Simulation summary

crystal  case  method  remark  result
clean Si(001)-2×1, strained by −3.0% in its plane, with its top layer of Sb  reaction 2 Sb (top layer) → Sb2(g) + a dimer vacancy (desorption of a group V dimer) at the two atoms of one dimer (bare Sb and bare Sb), 2.22 nm² cell  r²SCAN+rVV10  -  zero-point correction to the activation barrier -0.08 eV
α-cristobalite SiO$_2$ cut along the (101) plane and hydroxylated to 4.9 Q³ Si–OH groups per nm²  etch step (*O)2(*S)SiF + HF(g) → (*O)2SiF2 + *SH (HF breaking the Si-S back bond; S in place of one of the site's O neighbours), 1.63 nm² surface cell  r²SCAN+rVV10  -  change in zero-point energy from the adsorbed reactant to the transition state -0.12 eV; ΔZPE (separated reactants → TS) -0.03 eV; ZPE correction to the reactant adsorption energy 0.08 eV; ΔZPE of reaction, from isolated reactants to product 0.05 eV
mono-Cl-terminated Si(100)-(2×1) (one Cl bonded to each dimer atom)  etch step (*Ge)2SiCl2 + Cl2(g) → (*Ge)SiCl3 + *GeCl (Cl2 breaking the Si-Ge back bond; once the site has reacted with 1 Cl2; Ge in place of two of the site's Si neighbours), 1.18 nm² surface cell  r²SCAN+rVV10  includes the strain of a crowded layer  ZPVE correction to the activation barrier from the adsorbed state 0.00 eV; ΔZPE of the transition state relative to the separated reactants 0.01 eV; zero-point correction to the adsorption energy before reaction 0.01 eV; ΔZPE of reaction (separated reactants → product) 0.04 eV
GaAs(100)-(2×2), ending in As dimers with one H each  etch step *AsH + HF(g) → F (on 2 Ga) + *AsH-H (HF splitting its H-F bond), 1.28 nm² surface cell  r²SCAN+rVV10  -  ZPVE correction to the activation barrier from the adsorbed state -0.10 eV; ΔZPE of the transition state relative to the separated reactants -0.05 eV; zero-point correction to the adsorption energy before reaction 0.04 eV; ΔZPE of reaction (separated reactants → product) -0.02 eV
otherwise clean Ge(001)-2×1  reaction Cl* + H* → HCl(g) (recombinative desorption) at the two atoms of one dimer (Ge-Cl and Si-H), 2.56 nm² cell  r²SCAN+rVV10  the saddle may be that of another motion  zero-point correction to the activation barrier -0.04 eV
chlorinated monoclinic HfO$_2$($\bar{1}$11) (2.3 terminal + 6.9 bridging Cl nm⁻²)  etch step *HfCl2 + *O + HF(g) + HF(g) → *HfCl2-F + *O-H + HF(g) (HF splitting its H-F bond over HfCl2 and O, with a second HF as the proton's relay), at a site where one Hf atom starts bonded to O at 1.98, O at 2.03, O at 2.06, O at 2.17, O at 2.31, Cl at 2.42, Cl at 2.73 Å, 1.31 nm² cell  r²SCAN+rVV10  includes the strain of a crowded layer  ZPVE correction to the activation barrier from the adsorbed state -0.10 eV; ΔZPE of the transition state relative to the separated reactants 0.04 eV; zero-point energy correction to the co-adsorption energy of the reactant pair before reaction 0.14 eV; zero-point energy correction to the reaction energy, from separated reactants to separated products 0.12 eV
bare α-Al2O3(0001)  etch step *OH + *OH → *O + H2O(g) (H2O forming from OH and a neighbouring OH; once the site has reacted with 2 HCl), 1.37 nm² cell  r²SCAN+rVV10  the initial surface may have a lower form  zero-point correction to the activation barrier -0.05 eV; ZPE(separated products) − ZPE(reactants) -0.16 eV
bare In0.5Ga0.5As(110)  etch step HF(g) → F (on 1 In) + H (on 1 As) (HF splitting its H-F bond, starting over In and As), 1.46 nm² cell  r²SCAN+rVV10  the alloy is an ordered stand-in  change in zero-point energy from the adsorbed reactant to the transition state -0.12 eV; ΔZPE (separated reactants → TS) -0.08 eV; ZPE correction to the reactant adsorption energy 0.04 eV; ΔZPE of reaction, from isolated reactants to product -0.01 eV